Computed values

Within PET-OMAD-S (machine-learned potential), ScAl3N4 [Cm] (Cm order with 42% unlike pairs) is found to have a mean atomic volume of 11.3 A^3/atom.